Simulation summary

Compound  Symmetry  Case  Theory  Formation energy [eV]
Y3Ni6Ge5  Immm  neutral Ni vacancy (V_Ni), Ni-rich  r2SCAN  0.92
Ca2Rh2As  Fdd2  neutral Ca vacancy (V_Ca), Ca-rich  r2SCAN  2.88
Sr2ZnS3  Pnma  neutral S vacancy (V_S), S-rich  r2SCAN  3.68
MgMnB2O5  P-1  neutral O vacancy (V_O), O-rich  r²SCAN+U  6.03
AgInW2O8  P2/c  neutral O vacancy (V_O), O-rich  r2SCAN  4.30
Ho2Rh3Ga5  Ibam  neutral Ga vacancy (V_Ga), Ga-rich  r2SCAN  2.30
Ti8ON7  Fm-3m  neutral N vacancy (V_N), N-rich  r2SCAN  3.20
MgHgSe2  I-42d  neutral Mg vacancy (V_Mg), Mg-rich  r²SCAN+rVV10  4.50
CsAg3Te2  C2/m  neutral Te vacancy (V_Te), Te-rich  r²SCAN+rVV10  1.88
HfZrC2  P4/mmm  neutral C vacancy (V_C), C-rich  r2SCAN  1.24
CdZn2S3  Cc  neutral Zn vacancy (V_Zn), Zn-rich  r²SCAN+rVV10  4.48
ScRuGa3  Pm-3m  neutral Ga vacancy (V_Ga), Ga-rich  r2SCAN  1.53